Computed values

## Ru(CH2CHCHCH2)(ads) → Ru(ads) + CH2CHCHCH2(ads) on Ru(10-15)
harmonic transition-state theory on rev-vdW-DF2 results
remark: this method missed its lab check on barriers
decadic logarithm of the forward rate coefficient in s⁻¹ at 200 °C: 4.4
decadic logarithm of the forward rate coefficient in s⁻¹ at 300 °C: 5.9
decadic logarithm of the forward rate coefficient in s⁻¹ at 400 °C: 7.0
log10 of the site-normalized backward rate constant in s⁻¹ at unit coverages, 300 °C: 4.8

## reaction cyclo[C(CHC)CCCHCH]* → cyclo[CCCCHCH]* + CHC* on Al-terminated RuAl(100)
harmonic transition-state theory on RPBE//rev-vdW-DF2 results
decadic logarithm of the forward rate coefficient in s⁻¹ at 200 °C: -4.5
decadic logarithm of the forward rate coefficient in s⁻¹ at 300 °C: -1.5
decadic logarithm of the forward rate coefficient in s⁻¹ at 400 °C: 0.7
log10 of the site-normalized backward rate constant in s⁻¹ at unit coverages, 300 °C: 6.2

## splitting of surface-bound SiHOC(CH3)(CHC(CH3)(O)) into acac* and SiH* on the Ni/Si-terminated (111) facet of NiSi, acac: acetylacetonate
harmonic transition-state theory on RPBE//rev-vdW-DF2 results
decadic logarithm of the forward rate coefficient in s⁻¹ at 200 °C: 7.7
decadic logarithm of the forward rate coefficient in s⁻¹ at 300 °C: 8.6
decadic logarithm of the forward rate coefficient in s⁻¹ at 400 °C: 9.2
log10 of the site-normalized backward rate constant in s⁻¹ at unit coverages, 300 °C: 2.6

## scission of CH3NH* into CH3N* and H* on the (011) face of IrSi terminated by Si (axes b < a < c)
harmonic transition-state theory on rev-vdW-DF2 results
remark: this method missed its lab check on barriers
decadic logarithm of the forward rate coefficient in s⁻¹ at 200 °C: -1.6
decadic logarithm of the forward rate coefficient in s⁻¹ at 300 °C: 0.7
decadic logarithm of the forward rate coefficient in s⁻¹ at 400 °C: 2.4
log10 of the site-normalized backward rate constant in s⁻¹ at unit coverages, 300 °C: 8.7

## the reaction Ta(CH3)2(NH3)Cl2* → Ta(CH3)2(NH2)Cl2* + H* on N-terminated ε-TaN(10-11)
harmonic transition-state theory on rev-vdW-DF2 results
remark: this method missed its lab check on barriers; further bonds break past the saddle
decadic logarithm of the forward rate coefficient in s⁻¹ at 200 °C: 4.3
decadic logarithm of the forward rate coefficient in s⁻¹ at 300 °C: 5.8
decadic logarithm of the forward rate coefficient in s⁻¹ at 400 °C: 6.8
log10 of the site-normalized backward rate constant in s⁻¹ at unit coverages, 300 °C: -3.8

## elementary step CO2* → CO* + O* on Si-terminated MoSi2(112) (tetragonal phase) at an initial O* coverage of 7.3 nm⁻², 1.24 nm² surface supercell
harmonic transition-state theory on RPBE//rev-vdW-DF2 results
remark: the surface itself rearranges; the layer rearranges into a lower form than its reference; the layer has a lower arrangement that the search missed; counts from the reactant's rearranged layer; the top may be too high, as its layer is in a higher form than the reactant's; may include a further rebuilding of the surface; only an estimate, as no saddle converged
decadic logarithm of the forward rate coefficient in s⁻¹ at 200 °C: 0.6
decadic logarithm of the forward rate coefficient in s⁻¹ at 300 °C: 2.8
decadic logarithm of the forward rate coefficient in s⁻¹ at 400 °C: 4.3
log10 of the site-normalized backward rate constant in s⁻¹ at unit coverages, 300 °C: -4.7

## HCHO* dissociation to HCO* + H* on the RhAl(110) surface exposing both Al and Rh
harmonic transition-state theory on RPBE//rev-vdW-DF2 results
decadic logarithm of the forward rate coefficient in s⁻¹ at 200 °C: 10.3
decadic logarithm of the forward rate coefficient in s⁻¹ at 300 °C: 10.9
decadic logarithm of the forward rate coefficient in s⁻¹ at 400 °C: 11.3
log10 of the site-normalized backward rate constant in s⁻¹ at unit coverages, 300 °C: 6.5
log10 of the reactive sticking coefficient at 300 °C: -3.0

## Si(CH3)(CHCH2)* fragmentation step giving SiCHCH2* + CH3* on an Cu(111) slab
harmonic transition-state theory on optB88-vdW//rev-vdW-DF2 results
remark: the same calculation in rev-vdW-DF2 missed its lab check on barriers
decadic logarithm of the forward rate coefficient in s⁻¹ at 200 °C: 0.5
decadic logarithm of the forward rate coefficient in s⁻¹ at 300 °C: 2.8
decadic logarithm of the forward rate coefficient in s⁻¹ at 400 °C: 4.3
log10 of the site-normalized backward rate constant in s⁻¹ at unit coverages, 300 °C: 9.8

## reaction SiCl2SiCl3* → SiCl3* + SiCl2* on Si-terminated C54-TiSi2(111) precovered with 8.8 Si per nm², 1.36 nm² surface supercell
harmonic transition-state theory on rev-vdW-DF2 results
remark: this method missed its lab check on clean surfaces' barriers; the barrier may be too high, as the path starts above the reactants' lowest state
decadic logarithm of the forward rate coefficient in s⁻¹ at 200 °C: 2.3
decadic logarithm of the forward rate coefficient in s⁻¹ at 300 °C: 4.1
decadic logarithm of the forward rate coefficient in s⁻¹ at 400 °C: 5.4
log10 of the site-normalized backward rate constant in s⁻¹ at unit coverages, 300 °C: 2.0

## elementary step CH2CHCH2* + O* → CH2CHCH* + OH* on Rh(211)
harmonic transition-state theory on optB88-vdW//rev-vdW-DF2 results
remark: the same calculation in rev-vdW-DF2 missed its lab check on barriers
log10 of the forward rate constant in site⁻¹ s⁻¹ at 200 °C and unit coverages: -4.3
log10 of the forward rate constant in site⁻¹ s⁻¹ at 300 °C and unit coverages: -1.4
log10 of the forward rate constant in site⁻¹ s⁻¹ at 400 °C and unit coverages: 0.6
log10 of the site-normalized backward rate constant in s⁻¹ at unit coverages, 300 °C: 0.8

## reaction MoO(PhEt)* → MoO* + PhEt* on Mo(110), PhEt: ethylbenzene
harmonic transition-state theory on optB88-vdW//rev-vdW-DF2 results
remark: the same calculation in rev-vdW-DF2 missed its lab check on barriers; the saddle has no imaginary mode on a rigid slab
decadic logarithm of the forward rate coefficient in s⁻¹ at 200 °C: 6.3
decadic logarithm of the forward rate coefficient in s⁻¹ at 300 °C: 7.4
decadic logarithm of the forward rate coefficient in s⁻¹ at 400 °C: 8.2
log10 of the site-normalized backward rate constant in s⁻¹ at unit coverages, 300 °C: 9.2

## CpTiCl3* + AlCl3* → CpTiCl2* + AlCl4* on the Al-terminated Al3Ti(110) surface
harmonic transition-state theory on RPBE//rev-vdW-DF2 results
remark: a lower path, on which other bonds change too, may exist
log10 of the forward rate constant in site⁻¹ s⁻¹ at 200 °C and unit coverages: 0.0
log10 of the forward rate constant in site⁻¹ s⁻¹ at 300 °C and unit coverages: 2.0
log10 of the forward rate constant in site⁻¹ s⁻¹ at 400 °C and unit coverages: 3.4
log10 of the site-normalized backward rate constant in s⁻¹ at unit coverages, 300 °C: 3.8